Simulation summary

| formula | space group | case | theory | remark | result |
|---|---|---|---|---|---|
| (011̄2) InF₃ | - | ligand transfer F* + Hacac → acac* + HF, which hands acac to a top In atom (originally bonded to 6 F), 1.17 nm² cell | rev-vdW-DF2//r²SCAN+rVV10 | not checked against measurements | pre-reaction adsorption energy, negative for a bound state -0.93 eV; ΔE from separated reactants to adsorbed products, prior to desorption -0.59 eV; reaction energy from the separated reactants to the separated products, in the surface's lowest form found -0.32 eV |
| non-crystalline In-Ga oxide of metal composition In:Ga = 3:1 | - | O atom (bonded to 1 In and 2 Ga; 2.72 Å from the defect) at interstitial H (charge -1; as H on metal; nearest metals Ga at 1.5 Å, In at 2.3 Å, In at 2.5 Å, In at 3.3 Å and Ga at 3.4 Å) | DFT-r2SCAN | not checked against measurements; a learned potential made the glass; usually not the lowest form at this charge; includes a lasting rearrangement of the glass; without the cell's charged background, about 0.2 eV higher per unit of positive charge; with the core hole its sign may differ | initial-state O 1s core-level binding energy shift relative to the O average in the defect-free film -0.10 eV; defect-induced initial-state shift in the O 1s binding energy of the same atom -0.12 eV |
| trimethylsilylated amorphous SiO₂ (2.1 OSiMe3 nm⁻², 2.1 OH nm⁻²) | - | band of the antisymmetric deformation of CH3 bonded to Si (18 modes per cell), 1.5 nm² cell | r²SCAN+rVV10 | such values missed their lab check in r2SCAN+rVV10; one small patch, and a learned potential made the glass | intensity-weighted ⟨ν̃_harm⟩ 1448 cm⁻¹; harmonic band position after H → D exchange 1045 cm⁻¹ |
| polar Pca2₁ phase of ZrO₂ with 6.25 cat.% Ge | - | (111) film at 0% biaxial strain, one quasi-random Zr30Ge2O64 cell, uniform polarization reversal with oxygen crossing the cation planes, through Pbcm | r²SCAN+rVV10 | this method missed its lab check; real films switch at far lower fields | intrinsic coercive field from the maximum slope of the switching path, forward 16.4 MV/cm; intrinsic switching field from the maximum slope of the energy path, backward 18.1 MV/cm |
| vacancy of S in free-standing monolayer PdS2 (pentagonal) | - | - | rev-vdW-DF2 | such values missed their lab check | E(−/2−) - E_VBM 2.01 eV; E_CBM - E(−/2−) -0.71 eV; defect level ε(-1/-2) with respect to the vacuum level -3.77 eV |
| hydrogenated amorphous silicon carbide (SiC:H) with 42% H (modelled as Si40C44H60) | - | reaction Si-C + HF → Si-F + H-C of one molecule with one Si-C bond, at the bond with the lowest transition state found | r²SCAN on r²SCAN+rVV10 geometries | barely checked against measurements; the glass is a bond-switching model; probably about 0.2 eV too low, to judge by coupled cluster on molecules | transition-state energy above the molecule's lowest state beside the bond 0.93 eV |
| In-Ga-Zn oxide (amorphous, 5:1:3 metal atomic ratio) | - | O atom (bonded to 3 In and 1 Zn; to 3 In without the defect; 3.63 Å from the defect) at an O vacancy holding one H (charge +1; as H on metal; the missing O was bonded to 3 In and 1 Zn; nearest metals Zn at 1.6 Å, In at 2.1 Å, In at 2.6 Å, Zn at 3.0 Å and In at 3.0 Å) | DFT-r2SCAN | such values missed their lab check; a learned potential made the glass | ¹⁷O quadrupole coupling C_Q (eQV_zz/h) 3.39 MHz; asymmetry ηQ of the quadrupole coupling tensor 0.69 |
| hydroxylated monoclinic ZrO2(-111), with 4.5 bridging OH per nm² | - | tetrakis(dimethylamido)hafnium adsorbed on a full inhibitor layer of (dimethylamino)trimethylsilane (bound by SiMe3(NMe2) + H* → SiC3H9* + C2H7N; 3.0 per nm²), 1.33 nm² cell, gas at 10 Pa | transition-state theory on rev-vdW-DF2//r²SCAN+rVV10 | not checked against measurements; with estimated vibrations | base-10 logarithm of the equilibrium fractional coverage of the intact adsorbate at 250 °C, without reactions -10.1 |
| VCl₅ | No. 2 | - | r²SCAN+rVV10//rev-vdW-DF2 | not checked against measurements; has imaginary modes | formation free energy at 200 °C including harmonic vibrational contributions, with solid V and Cl₂ gas at 1 bar as reference states -0.948 eV per atom; formation free energy at 300 °C including harmonic vibrational contributions, with solid V and Cl₂ gas at 1 bar as reference states -0.884 eV per atom; formation free energy at 400 °C including harmonic vibrational contributions, with solid V and Cl₂ gas at 1 bar as reference states -0.822 eV per atom |
| reaction Cu(hfac)(vtms)* → Cu(CF3C(O)CC(CF3)O)(vtms)* + H* on Al-terminated θ-CuAl2(001) precovered with 5.5 CH3 per nm² | - | 1.83 nm² cell, hfac: hexafluoroacetylacetonate, vtms: vinyltrimethylsilane, SiC5H12 | rev-vdW-DF2 | this method missed its lab check on clean surfaces' barriers; the surface itself rearranges; the layer rearranges into a higher form than its reference, and a lower one may exist; it may split as it lands | activation energy (Ea) relative to the adsorbed reactant state 2.10 eV |
| In-Ga-Zn oxide (amorphous, 4:1:1 metal atomic ratio) | - | O atom (bonded to 2 In and 1 Ga; 3.83 Å from the defect) at interstitial H (charge -1; as H on metal; nearest metals In at 1.9 Å, In at 2.0 Å, Ga at 2.8 Å, In at 3.0 Å and In at 3.1 Å) | HSE06 on r²SCAN geometries | such values missed their lab check; a learned potential made the glass; usually not the lowest form at this charge | ¹⁷O quadrupole coupling C_Q (eQV_zz/h) 5.61 MHz |
| In-Ga-Zn oxide (amorphous, 2:2:1 metal atomic ratio) | - | O atom (bonded to 3 In and 1 Ga; to 2 In and 1 Ga without the defect; 2.92 Å from the defect) at interstitial H (charge -1; as a hydroxyl; nearest metals In at 2.6 Å, In at 2.6 Å, In at 2.7 Å, Ga at 2.8 Å and In at 2.8 Å) | DFT-r2SCAN | not checked against measurements; a learned potential made the glass; it may ionize in a larger cell; metals trap two of the electrons, and in HSE06 such forms are almost never as stable as charge +1; without the cell's charged background, about 0.2 eV higher per unit of positive charge; with the core hole its sign may differ | initial-state O 1s core-level binding energy shift relative to the O average in the defect-free film 0.60 eV; defect-induced initial-state shift in the O 1s binding energy of the same atom 0.09 eV |